Simulation summary

CdAgNaSe2 in P3m1, no. 156, gap: HSE06, wavelength: 589, thickness: 500 by r2SCAN with independent particles and HSE06's gap -> independent-particle electronic dielectric constant 6.59
elpasolite AlKCs2F6 in Fm-3m, no. 225, gap: HSE06, wavelength: 193, thickness: 500 by r2SCAN with independent particles and HSE06's gap -> independent-particle electronic dielectric constant 2.19